{"formula": "CrVO4", "sg": "Pmn21", "xc": "r2SCAN+U", "Nv at room temperature [cm⁻³]": 6.6e+19, "energy separation to the next valence band of the same spin [eV]": 0.00, "energy spacing ΔE between the α- and β-spin valence-band tops [eV]": 1.03}